Computed values

With HSE06 on r2SCAN geometries, we obtain for a Zn atom (bonded to 4 O; 2.43 Å from the defect) at interstitial H (charge +1; as a hydroxyl; nearest metals Zn at 2.4 Å, In at 2.7 Å, In at 2.9 Å, Zn at 2.9 Å and In at 2.9 Å) in InGaZnO4 with an amorphous structure (remark: such values missed their lab check; a learned potential made the glass; includes a lasting rearrangement of the glass) a C_Q(⁶⁷Zn) of 10.4 MHz.